First-principles data

Within r2SCAN, Ca₄PBiO [I4mm] (with the lattice vectors of Ca₄AsBiO) is found to have a min. optical phonon freq. at Γ (imag. as negative) of 80.53 cm^-1.
MgB2Br8 [P-3m1] (at 2 GPa) was studied in PET-OMat-S+D3(BJ) (machine-learned potential), where its volume equals 24.6 Å^3/atom.
IrPtCuAl3 [Pmmm] was studied in PET-OMAD-S (machine-learned potential) (remark: without LO-TO splitting), where its highest-frequency Γ mode without LO–TO splitting equals 391 cm^-1.
Fe₇Ru [P6̄m2] (at 8 GPa) was studied in PBEsol (remark: doubtful), where its DOS near EF (about ±0.2 eV) equals 1.070 states/eV per atom.
Within PBEsol, InGaO₃ [R3̄] (under biaxial strain of -2.4% in the (0001) plane) is found to have a calculated E_gap of 1.85 eV. In experiments on unstrained InGaO3 (β-Ga2O3 type, C2/m), the band gap is 3.3 eV (approximate).
BC2P [P2221] was studied in PBE, where its volume equals 8.3 Å^3/atom.
Sr₂HfGeO₆ [Fm3̄m] was studied in LDA, where its conduction-band effective mass equals 0.37 m_e.
Within PBEsol, SrBi₂O₆ [P3̄1m] (-3% uniaxial deformation along [0001]) is found to have an ε(0) of 11.6.